Relaxed structures from a DFT study of a free-standing (011) film of 12 cation layers cut from polar orthorhombic (Pca21) Hf0.5Zr0.5O2; polar axis c, Hf and Zr in alternate planes, with 3 H2O taken up on each face and 1 × (H⁺ taken off on the positive face and H⁺ added on the negative face) per 37 Å² cell

They can include metastable forms, forms that only their symmetry keeps from distorting, and reference structures, such as a clean host or a free molecule. Many lattices were held, and may come from another functional. Learned potentials proposed many of the starting structures, and made any amorphous part.

A film (12 H, 12 Hf, 54 O and 12 Zr atoms), relaxed in r2SCAN+rVV10:
90
Lattice="5.2481 0 0 0.0182 7.1418 0 0 0 38.8" pbc="T T F"
H 0.348 3.427 7.02
H 4.439 5.663 7.547
O 0.287 4.049 7.75
H 1.267 5.625 7.693
O 1.499 6.566 7.883
H 2.513 6.62 7.891
O 4.057 6.379 8.083
H 3.437 5.042 9.018
O 4.049 1.699 9.342
O 1.362 1.767 9.442
Hf 0.092 0.104 9.462
Zr 0.092 3.348 9.702
O 3.32 4.386 9.746
O 0.66 5.278 10.145
Hf 2.776 1.674 10.988
O 3.897 6.936 11.011
Zr 2.36 5.415 11.325
O 1.268 0.184 11.375
O 4.416 2.789 11.588
O 1.689 3.347 11.675
O 3.819 5.145 12.892
Zr 5.007 7.061 12.923
Hf 0.126 3.585 13.148
O 3.195 0.998 13.157
O 1.21 5.441 13.169
O 0.595 1.575 13.762
O 3.965 3.362 14.684
Hf 2.767 5.227 14.748
Zr 2.413 1.736 14.858
O 1.366 3.647 14.95
O 4.511 6.406 14.972
O 1.888 6.887 15.518
O 3.804 1.552 16.472
Zr 5.036 3.421 16.548
O 3.248 4.604 16.745
Hf 0.128 7.124 16.659
O 1.178 1.836 16.76
O 0.613 5.128 17.286
O 3.973 6.914 18.241
Hf 2.733 1.625 18.311
Zr 2.407 5.322 18.438
O 1.331 0.055 18.534
O 4.477 2.814 18.559
O 1.857 3.309 19.059
O 3.803 5.108 20.039
Zr 5.034 6.982 20.103
Hf 0.113 3.535 20.237
O 3.225 1.014 20.311
O 1.177 5.389 20.332
O 0.597 1.543 20.859
O 3.962 3.329 21.818
Hf 2.737 5.177 21.88
Zr 2.396 1.734 22.01
O 1.336 3.608 22.105
O 4.474 6.373 22.122
O 1.861 6.863 22.625
O 3.785 1.531 23.616
Zr 5.021 3.386 23.693
Hf 0.114 7.097 23.787
O 1.165 1.802 23.899
O 3.228 4.557 23.887
O 0.601 5.104 24.415
O 3.947 6.878 25.356
Hf 2.722 1.605 25.468
Zr 2.38 5.277 25.566
O 1.31 0.02 25.658
O 4.477 2.758 25.726
O 1.845 3.289 26.199
O 3.844 5.09 27.167
Zr 5.024 6.963 27.185
O 3.205 0.93 27.461
Hf 0.091 3.469 27.458
O 1.182 5.368 27.49
O 0.605 1.468 27.985
O 3.847 3.206 28.873
Hf 2.761 4.997 28.92
Zr 2.36 1.705 29.155
O 1.369 3.553 29.206
O 4.486 6.33 29.309
H 0.937 6.573 29.81
O 1.908 6.712 29.822
H 4.262 6.988 29.988
H 0.676 2.836 30.67
O 3.494 1.528 30.949
H 5.109 1.626 31.1
O 0.8 1.952 31.07
H 3.361 3.461 31.207
O 3.208 4.434 31.157
H 2.963 1.07 31.608
H 2.503 4.637 31.78

A film (12 H, 12 Hf, 54 O and 12 Zr atoms), relaxed in r2SCAN+rVV10:
90
Lattice="5.2481 0 0 0.0182 7.1418 0 0 0 38.5" pbc="T T F"
H 0.355 3.415 6.985
H 4.452 5.65 7.515
O 0.297 4.037 7.716
H 1.28 5.614 7.659
O 1.511 6.555 7.851
H 2.526 6.609 7.859
O 4.07 6.368 8.05
H 3.448 5.032 8.986
O 4.061 1.687 9.309
Hf 0.104 0.092 9.429
O 1.374 1.756 9.41
Zr 0.103 3.337 9.668
O 3.332 4.375 9.713
O 0.671 5.266 10.112
Hf 2.788 1.663 10.955
O 3.909 6.924 10.979
O 1.28 0.172 11.343
Zr 2.372 5.403 11.294
O 4.427 2.779 11.555
O 1.701 3.335 11.643
O 3.829 5.134 12.861
Zr 5.018 7.05 12.891
O 3.206 0.988 13.124
Hf 0.137 3.573 13.115
O 1.22 5.429 13.137
O 0.606 1.563 13.729
O 3.977 3.351 14.653
Hf 2.778 5.216 14.716
Zr 2.425 1.725 14.825
O 1.377 3.635 14.919
O 4.521 6.396 14.941
O 1.898 6.877 15.486
O 3.814 1.542 16.441
Zr 5.047 3.41 16.516
Hf 0.138 7.114 16.628
O 1.188 1.825 16.729
O 3.258 4.594 16.714
O 0.623 5.118 17.253
O 3.982 6.904 18.211
Hf 2.742 1.615 18.28
Zr 2.415 5.311 18.407
O 1.339 0.044 18.503
O 4.486 2.805 18.528
O 1.864 3.299 19.028
O 3.81 5.097 20.009
Zr 5.04 6.972 20.073
Hf 0.12 3.525 20.207
O 3.232 1.005 20.281
O 1.184 5.379 20.301
O 0.603 1.533 20.828
O 3.968 3.319 21.788
Hf 2.742 5.167 21.849
Zr 2.401 1.724 21.981
O 1.342 3.598 22.076
O 4.478 6.365 22.091
O 1.865 6.852 22.595
O 3.789 1.523 23.586
Zr 5.025 3.376 23.666
Hf 0.118 7.089 23.756
O 1.17 1.792 23.868
O 3.23 4.545 23.856
O 0.601 5.096 24.383
O 3.945 6.87 25.323
Hf 2.725 1.597 25.44
Zr 2.381 5.268 25.531
O 1.311 0.012 25.631
O 4.484 2.741 25.701
O 1.847 3.279 26.171
O 3.842 5.075 27.122
Zr 5.02 6.954 27.152
O 3.21 0.929 27.438
Hf 0.097 3.455 27.439
O 1.18 5.358 27.457
O 0.612 1.453 27.97
O 3.854 3.219 28.857
Hf 2.749 4.997 28.874
Zr 2.37 1.729 29.133
O 1.373 3.535 29.181
O 4.501 6.289 29.262
H 0.929 6.542 29.713
O 1.897 6.704 29.793
H 4.28 7.014 29.881
O 3.737 1.391 30.778
H 0.029 1.725 30.942
H 3.69 3.655 31.034
O 1.025 1.742 31.123
O 3.119 4.436 31.152
H 2.28 4.051 31.445
H 1.197 0.851 31.454
H 3.419 0.861 31.515

A film (12 H, 12 Hf, 54 O and 12 Zr atoms), relaxed in r2SCAN+rVV10:
90
Lattice="5.2481 0 0 0.0182 7.1418 0 0 0 38.6" pbc="T T F"
H 0.354 3.417 7.008
H 4.448 5.655 7.536
O 0.297 4.04 7.738
H 1.276 5.618 7.679
O 1.507 6.559 7.868
H 2.522 6.613 7.878
O 4.066 6.372 8.071
H 3.447 5.035 9.007
O 4.059 1.691 9.331
Hf 0.102 0.096 9.449
O 1.372 1.759 9.43
Zr 0.102 3.34 9.691
O 3.331 4.379 9.735
O 0.67 5.27 10.132
Hf 2.786 1.667 10.976
O 3.907 6.928 11
Zr 2.37 5.407 11.314
O 1.277 0.176 11.364
O 4.424 2.783 11.577
O 1.697 3.339 11.663
O 3.827 5.138 12.882
Zr 5.015 7.054 12.912
O 3.203 0.992 13.145
Hf 0.134 3.578 13.137
O 1.218 5.433 13.157
O 0.603 1.568 13.75
O 3.974 3.355 14.673
Hf 2.775 5.22 14.738
Zr 2.421 1.729 14.846
O 1.375 3.64 14.939
O 4.519 6.4 14.962
O 1.895 6.881 15.507
O 3.811 1.546 16.461
Zr 5.044 3.415 16.536
Hf 0.135 7.118 16.649
O 1.185 1.829 16.75
O 3.255 4.599 16.735
O 0.62 5.122 17.274
O 3.979 6.909 18.232
Hf 2.739 1.62 18.3
Zr 2.413 5.315 18.429
O 1.337 0.049 18.524
O 4.483 2.809 18.548
O 1.862 3.303 19.049
O 3.807 5.103 20.03
Zr 5.038 6.977 20.095
Hf 0.118 3.53 20.227
O 3.229 1.01 20.302
O 1.181 5.384 20.322
O 0.601 1.538 20.849
O 3.965 3.324 21.809
Hf 2.739 5.173 21.871
Zr 2.399 1.729 22.002
O 1.34 3.602 22.096
O 4.476 6.37 22.113
O 1.863 6.859 22.615
O 3.787 1.527 23.609
Zr 5.023 3.382 23.684
Hf 0.116 7.092 23.779
O 1.166 1.797 23.892
O 3.229 4.555 23.877
O 0.603 5.1 24.405
O 3.95 6.874 25.346
Hf 2.723 1.599 25.462
Zr 2.381 5.271 25.558
O 1.31 0.014 25.653
O 4.474 2.763 25.717
O 1.847 3.282 26.194
O 3.834 5.099 27.164
Zr 5.023 6.957 27.179
Hf 0.085 3.466 27.449
O 3.206 0.917 27.451
O 1.169 5.356 27.478
O 0.598 1.471 27.972
O 3.829 3.198 28.831
Hf 2.744 4.996 28.911
Zr 2.35 1.709 29.14
O 1.36 3.559 29.228
O 4.491 6.316 29.337
H 0.944 6.593 29.806
O 1.913 6.733 29.769
H 4.24 7.026 29.956
H 0.77 2.82 30.784
O 3.525 1.523 30.909
H 5.127 1.614 31.059
O 0.838 1.892 31.076
O 3.225 4.455 31.148
H 3.416 3.489 31.18
H 4.055 4.891 31.375
H 3.001 1.089 31.592

A film (12 H, 12 Hf, 54 O and 12 Zr atoms), relaxed in r2SCAN+rVV10:
90
Lattice="5.2481 0 0 0.0182 7.1418 0 0 0 38.8" pbc="T T F"
H 0.28 3.556 6.981
O 0.076 4.027 7.788
H 4.614 5.521 7.791
O 4.351 6.427 8.111
H 1.651 5.666 8.311
H 3.345 6.471 8.257
O 1.834 6.581 8.574
H 3.216 1.543 8.668
O 3.908 1.603 9.338
O 1.251 1.9 9.741
Hf 0.243 0.106 9.759
Zr 5.102 3.491 9.763
O 3.227 4.184 10.038
O 0.601 5.188 10.454
O 3.959 6.965 11.18
Hf 2.742 1.738 11.3
Zr 2.463 5.345 11.466
O 1.342 0.164 11.556
O 4.602 2.597 11.689
O 1.894 3.312 12.211
O 3.866 5.124 13.031
Zr 5.034 7.046 13.109
O 3.192 0.975 13.334
Hf 0.144 3.57 13.318
O 1.23 5.458 13.342
O 0.578 1.546 13.983
O 3.95 3.355 14.837
Hf 2.756 5.22 14.897
Zr 2.404 1.748 15.033
O 1.334 3.655 15.131
O 4.507 6.381 15.134
O 1.893 6.877 15.697
O 3.799 1.547 16.631
Zr 5.021 3.42 16.712
Hf 0.124 7.119 16.82
O 1.175 1.834 16.925
O 3.228 4.589 16.903
O 0.595 5.124 17.46
O 3.964 6.909 18.4
Hf 2.724 1.62 18.474
Zr 2.397 5.316 18.598
O 1.32 0.051 18.695
O 4.468 2.806 18.722
O 1.849 3.303 19.224
O 3.792 5.103 20.199
Zr 5.024 6.975 20.264
Hf 0.103 3.53 20.399
O 3.213 1.005 20.473
O 1.167 5.384 20.493
O 0.584 1.537 21.019
O 3.949 3.324 21.977
Hf 2.724 5.172 22.041
Zr 2.383 1.728 22.169
O 1.324 3.601 22.266
O 4.464 6.364 22.284
O 1.85 6.859 22.784
O 3.775 1.524 23.772
Zr 5.006 3.385 23.853
O 3.21 4.555 24.047
Hf 0.105 7.083 23.95
O 1.148 1.793 24.064
O 0.589 5.096 24.576
O 3.941 6.868 25.517
Hf 2.706 1.6 25.611
Zr 2.37 5.251 25.741
O 1.306 0 25.834
O 4.445 2.79 25.878
O 1.821 3.271 26.371
Zr 5.006 6.943 27.348
O 3.782 5.105 27.358
O 3.215 0.964 27.581
Hf 0.048 3.458 27.629
O 1.124 5.324 27.671
O 0.576 1.472 28.136
O 3.817 3.241 29.051
Hf 2.689 5.014 29.138
Zr 2.383 1.712 29.253
O 1.324 3.502 29.45
O 4.399 6.354 29.467
H 0.802 6.631 29.866
O 1.769 6.798 29.878
H 4.2 7.029 30.149
H 0.303 3.415 30.856
O 3.396 1.359 31.045
O 3.034 4.775 31.344
H 2.987 0.717 31.635
H 4.574 2.494 31.61
H 3.881 4.231 31.555
O 5.108 3.319 31.73
H 2.307 4.351 31.819
